DFT results

Q: What does PET-MAD-S 1.6 (machine-learned potential) give for Au2CdSiS4 [I-42m]?
A: The lowest q = 0 optical phonon frequency ν_opt (minus sign if imaginary) is -54.53 1/cm.

Q: What does MACE-MPA-0 (machine-learned potential) give for Y3Pd2Ga7 [R-3m]?
A: The lowest q = 0 optical phonon frequency ν_opt (minus sign if imaginary) is 37.73 1/cm.

Task: estimate the DFT (PBEsol) result for Nb2Fe3Mo [R-3m].
Answer: lowest q = 0 optical phonon frequency ν_opt (minus sign if imaginary) 99.71 1/cm

Q: What does MACE-MPA-0 (machine-learned potential) give for NaBaCdBi [F-43m]?
A: The lowest q = 0 optical phonon frequency ν_opt (minus sign if imaginary) is 50.78 1/cm.

Q: What does PET-OMat-S (machine-learned potential) give for K2PdMg2Cl8 [C2/m]?
A: The lowest q = 0 optical phonon frequency ν_opt (minus sign if imaginary) is -75.83 1/cm.

Task: estimate the DFT (PBEsol) result for Fe3Co3Pd2 [Fmmm].
Answer: lowest q = 0 optical phonon frequency ν_opt (minus sign if imaginary) 80.13 1/cm

Task: estimate the MACE-MPA-0 (machine-learned potential) result for ZrCrGe [I4/mmm] (remark: not the ground state).
Answer: lowest q = 0 optical phonon frequency ν_opt (minus sign if imaginary) -39.92 1/cm

Task: estimate the PET-MAD-S 1.6 (machine-learned potential) result for TiPt2Al [P4/mmm] (-2% (001) biaxial strain).
Answer: lowest q = 0 optical phonon frequency ν_opt (minus sign if imaginary) 75.36 1/cm

Q: What does PET-OMat-S (machine-learned potential) give for RhPdNi2Sn2 [P4mm]?
A: The lowest q = 0 optical phonon frequency ν_opt (minus sign if imaginary) is 58.84 1/cm.

Q: What does DFT (PBEsol) give for Sc2In2GaN5 [R-3m]?
A: The lowest q = 0 optical phonon frequency ν_opt (minus sign if imaginary) is 77.96 1/cm, the average high-frequency dielectric constant is 9.390 and the directionally averaged long-wavelength refractive index is 3.064.

Q: What does PET-MAD-S 1.6 (machine-learned potential) give for TiV2Ge2 [P4/mbm]?
A: The lowest q = 0 optical phonon frequency ν_opt (minus sign if imaginary) is 130.3 1/cm.

Q: What does DFT (PBEsol) give for GaAl3P4 [Pmm2] (+1.5% biaxial strain in the (100) plane, other dimensions held)?
A: The lowest q = 0 optical phonon frequency ν_opt (minus sign if imaginary) is 102.3 1/cm, the average high-frequency dielectric constant is 8.983 and the directionally averaged long-wavelength refractive index is 2.997.